Calculated properties

α-cristobalite SiO2(101) with a single-silanol density of 4.9 nm⁻², band of the C-H stretch of CH bonded to two C and Zr (5 modes per cell) at the reacting site after the step O-SiMe3* + ZrCp(NMe2)3 → O-Zr(C5H5)(NMe2)2* + SiMe3(NMe2) (earlier: SiMe3(NMe2) binds at O-H and loses NMe2 as HNMe2), 1.6 nm² supercell; rev-vdW-DF2 (remark: not checked against measurements; the product may have lower forms); IR intensity per cell from the dynamic dipole normal to the surface: 4.4 km/mol
(0001) surface of β-Si3N4 bearing 6.0 NH2 and 6.0 NH per square nanometer, band of the rock of NH2 bonded to Si (one mode per cell) at the reacting site after the step N-H* + SiMe3Cl → N-SiMe3* + HCl, 1.5 nm² supercell; r2SCAN+rVV10 (remark: not checked against measurements; the product may have lower forms); IR intensity per cell from the dynamic dipole normal to the surface: 2.6 km/mol
otherwise H-saturated Si(110) surface, band of the Ge-Si stretch of SiH bonded to two Cl and Ge (one mode per cell) at the reacting site after the step SiHCl3(g) → SiHCl2* + Cl* (at two bonded surface atoms (bare Ge and bare Ge)), 1.3 nm² supercell; PBEsol (remark: not checked against measurements; the product may have lower forms; rough, from few k-points); IR intensity per cell summed over both in-plane directions: 4.6 km/mol